rhombohedral FrSbO3 (#148) / r2SCAN+rVV10 / elastic stiffness constant C11: 123 GPa / elastic stiffness constant C12: 56.2 GPa / elastic stiffness constant C13: 15.5 GPa / elastic stiffness constant C33: 12.6 GPa / elastic stiffness constant C44: 15.2 GPa / elastic stiffness constant C14: 3.6 GPa
tetragonal LaFe2Ga2B (lanthanum iron gallium boride) (#123) / DFT (r2SCAN) / elastic stiffness constant C11: 223 GPa / elastic stiffness constant C12: 46.3 GPa / elastic stiffness constant C13: 56.2 GPa / elastic stiffness constant C33: 186 GPa / elastic stiffness constant C44: 79.8 GPa / elastic stiffness constant C66: 58.4 GPa